Computed values

Calculations on an aluminum-for-hafnium substitution neighboring a nitrogen-for-oxygen substitution (Al_{Hf}–N_{O}) in HfZrO4 (hafnium zirconium oxide) (Pc) (C1-symmetry defect of charge +1 at a 3-fold coordinated oxygen site, polar orthorhombic structure with alternating (001) layers of hafnium and zirconium) with RPBE at r2SCAN's lattice yield a N–O bond length at the defect of 1.425 Å and an average distance between the defect Al atom and 2 neighboring O atoms of 1.847 Å.